We ran PBEsol + Landauer transport on the Σ3 (55-1)/(117) [1-10] asymmetric tilt grain boundary in copper, fcc phase (remark: the same calculation in r2SCAN missed its lab check) and found that its RA is 0.105 fΩ m², its mean electron reflectivity seen from the (55-1) grain is 12.3 %, its mean electron reflectivity seen from the (117) grain is 9.18 % and its areal Landauer conductance is 1.024 ×10¹⁵ S/m².

We ran DD-RSH-CAM on carbon at the oxygen position (C_O) in WO3 (tungsten trioxide) in P21/c (4e Wyckoff site, 2 W neighbours, mean distance 1.97 Å) (remark: not converged with the cell's size; a lower state may be missing; an unsure finite-size correction) and found that its ZPL for capture of a valence-band hole (initial charge state +5) is 2.99 eV, its Franck-Condon shift dFC for capture of a hole by a center of charge +5 is 0.60 eV, its average phonon energy for hole capture in charge state +5 is 76 meV, its classical barrier for nonradiative hole capture in charge state +5 is 2.42 eV, its free-to-bound emission peak (radiative hole capture, initial q = +5) is 2.40 eV and its 300 K emission peak width (FWHM) for capture of a VBM hole by the +5 charge state is 0.53 eV.

When an O atom (bonded to 1 In and 2 Ga; 3.06 Å from the defect) at an O vacancy (charge +2; the missing O was bonded to 1 Ga and 2 Zn; nearest metals Zn at 2.3 Å, Ga at 2.3 Å, Ga at 3.0 Å, Zn at 3.2 Å and Ga at 3.8 Å) in reduced-density amorphous InGaZnO4 (ρ = 5.53 g cm⁻³) is calculated with DFT-r2SCAN (remark: such values missed their lab check; a learned potential made the glass; includes a lasting rearrangement of the glass), the ¹⁷O C_Q is 5.32 MHz and the ηQ is 0.38.

We ran r²SCAN+rVV10//rev-vdW-DF2 on the reaction Ru(cymene)(chd)* → Ru(cyclo[C(C(CH3)2)CHCHC(CH3)CHCH])(chd)* + H* on Ru(0001) precovered with 10.1 H per nm² (1.59 nm² cell, chd: 1,3-cyclohexadiene, cymene: p-cymene) (remark: the same calculation in rev-vdW-DF2 missed its lab check on clean surfaces' barriers; the search may have missed a lower arrangement of the layer) and found that its Ea from the adsorbed reactant is 0.32 eV and its transition-state energy relative to that on the clean surface, both referenced to the gas phase is 0.52 eV.

When an extra K atom in amorphous Zr2Al2O7 (charge +1, Fermi level at mid-gap, mean over cells' lowest sites) is calculated with DFT-r2SCAN (remark: not checked against measurements; a learned potential made the glass), the incorporation energy with respect to bulk K is -0.71 eV and the solution energy with a gas-phase K atom as reference is -1.55 eV.

We ran RPBE on substitutional S on the Cu sublattice at the Σ5 (310)/[001] STGB in θ-CuAl2 (A = 0.91 nm² per solute) (remark: not checked against measurements) and found that its Rice-Wang change in cleavage work per impurity atom (negative when embrittling), impurity at its minimum-energy site on either cleaved surface is -1.68 eV.

We ran LAK on r²SCAN geometries on an In atom (neighbours O at 2.08, 2.17, 2.21, 2.23, 2.28 and 2.37 Å; nearest metal Zn at 3.11 Å; 6.29 Å from the defect) at an O vacancy holding one H (charge 0; as H on metal; the missing O was bonded to 3 Ga; nearest metals Ga at 1.9 Å, Ga at 1.9 Å, Ga at 2.5 Å, Ga at 3.3 Å and Ga at 3.3 Å) in amorphous In-Ga-Zn-O (In:Ga:Zn = 1:3:2) (remark: not checked against measurements; a learned potential made the glass; the isotropic part lacks core polarization; this form is never the stable one in HSE06) and found that its isotropic part of the ¹¹⁵In hyperfine tensor is 42.6 MHz, its ¹¹⁵In hyperfine coupling tensor principal component (smallest in magnitude) is 41.7 MHz, its principal value of A(¹¹⁵In) with the second-largest magnitude is 42.2 MHz and its largest-magnitude eigenvalue of the In-115 hyperfine matrix is 43.9 MHz.

We ran rev-vdW-DF2 on the reaction Mo((CH3)3CN)2(N(CH3)2)* → Mo((CH3)3CN)2* + N(CH3)2* on Si-terminated tetragonal MoSi2(112) (remark: the barrier may be too low, as DFT didn't follow the whole path) and found that its stretched Mo-N bond length in the TS geometry (bond breaking) is 2.98 Å, its ν_imag of the transition state (magnitude, slab frozen) is 40 cm^-1, its net atomic Bader charges summed over the adsorbate in the transition state is -1.10 e and its ZPE difference between transition state and initial state is -0.06 eV.

We ran DFT-HSE06 on fluorine at the oxygen position complexed with hydrogen at an interstitial site (F_O–H_i) in monoclinic hafnium oxide in P21/c (charge -1, spin 1/2, on the O site with 3 Hf at a mean 2.08 Å, about C1 symmetry, nucleus: O with 3 Hf at 2.01 to 2.11 Å, 3.53 Å from the atom with the most spin) (remark: this charge is never the stable one) and found that its isotropic hyperfine interaction with the oxygen-17 nucleus is -6.68 MHz, its uniaxial hyperfine constant b of the oxygen-17 nucleus (A∥ = a + 2b) is -3.65 MHz, its CQ(¹⁷O) is 1.12 MHz, its quadrupolar asymmetry parameter ηQ is 0.63, its local spin population from Voronoi analysis is 0.059 electrons and its local s-channel spin population (PAW-sphere projection) is 0.001 electrons.

When F interstitial in amorphous In-Ga-Zn-O (In:Ga:Zn = 1:1:2) (fluoride site at q = -1, bond lengths F–Zn 2.00 and 2.39 Å, F–In 2.49 Å, EF at the CBM, relative to ½F2) is calculated with HISS (remark: a learned potential made the glass; not checked against measurements; one site in one model), the E^f (q = -1) is -3.60 eV.

We ran RPBE//rev-vdW-DF2 on decomposition of surface-bound SiH3OH to SiH2OH* and H* on Ru/Si-terminated CsCl-type RuSi (110) (remark: it probably has a faster way to split) and found that its Ea from the adsorbed reactant is 0.40 eV and its transition-state energy referenced to the vapour-phase reactant is -0.66 eV.

We ran r²SCAN+rVV10 on polar orthorhombic HfO2 with both Sn substitution (3.12% of cation sites) and uncompensated O-site vacancies (3.12% of O sites) (zero external stress, random alloy modelled by one Hf31SnO62 SQS) and found that its volume per cation site is 33.13 Å³ and its average anion off-centring along the polar direction, relative to the fluorite sites is 0.255 Å.